formula & symmetry & case & functional & remark & result \\
\hline
TiAu₂ & #139 & - & DFT (PBEsol) & - & density of states within about 0.2 eV of the Fermi level 0.619 states/eV per atom; mean Fermi velocity 2.036 10⁵ m/s; spin polarisation near the Fermi level 29.88 %; largest spin moment on one atom 0.235 μB \\
AgCu & #221 & - & HISS & - & density of states within about 0.2 eV of the Fermi level 0.243 states/eV per atom; mean Fermi velocity 15.17 10⁵ m/s \\
Ti₅Ag₃ & #115 & - & DFT (PBEsol) & - & density of states within about 0.2 eV of the Fermi level 1.282 states/eV per atom; spin polarisation near the Fermi level 14.24 %; shear modulus (Hill average) 53.23 GPa; Young's modulus (Hill average) 140.3 GPa; elastic constant C11 222.4 GPa; elastic constant C12 80.60 GPa \\
Mg7Zn & Fm-3m & - & DFT (LDA) & doubtful: the k-mesh, or the interpolation on it, may be too coarse & density of states within about 0.2 eV of the Fermi level 0.437 states/eV per atom \\
TaSi4C5 & P3m1 & - & hybrid DFT (HSE06) & - & density of states within about 0.2 eV of the Fermi level 0.226 states/eV per atom \\
Ta₂WMoP₄ & #38 & - & DFT (r2SCAN) & - & density of states within about 0.2 eV of the Fermi level 0.357 states/eV per atom \\
CsCl-type FeSi & - & under 12 GPa & HSE03 & doubtful: the average over energy may be far from the value at the Fermi level itself, and can even change the other way & density of states within about 0.2 eV of the Fermi level 0.126 states/eV per atom \\
MnCoNiTl & #216 & - & LDA+SOC & - & density of states within about 0.2 eV of the Fermi level 0.612 states/eV per atom; largest spin moment on one atom 3.317 μB; largest orbital moment on one atom, in size 0.072 μB \\
Y₂BiO₂ & #139 & (100)-plane biaxial strain: -2.4% & DFT (PBEsol) & - & density of states within about 0.2 eV of the Fermi level 0.122 states/eV per atom; mean in-plane stress, positive in tension -2.811 GPa \\
ordered BaSn₀.₅Ge₀.₅ & #38 & (001)-plane biaxial strain: +1.5% & hybrid DFT (HSE06) & - & density of states within about 0.2 eV of the Fermi level 0.245 states/eV per atom; mean Fermi velocity 3.179 10⁵ m/s; energy relative to the unstrained cell 2.828 meV/atom; mean in-plane stress, positive in tension 0.825 GPa \\
InAl2PBi2 & P3m1 & - & DFT (PBEsol) & - & density of states within about 0.2 eV of the Fermi level 0.153 states/eV per atom; shear modulus (Hill average) 19.64 GPa; Young's modulus (Hill average) 51.82 GPa; elastic constant C11 73.74 GPa; elastic constant C12 35.81 GPa; elastic constant C13 29.64 GPa \\
ScIr₂In & #225 & - & TPSS & - & density of states within about 0.2 eV of the Fermi level 0.205 states/eV per atom; mean Fermi velocity 4.151 10⁵ m/s \\